La2PbHfO6 in R-3, -1.5% biaxial strain in the (0001) plane
functional: GGA-PBEsol
calculated band gap: 2.61 eV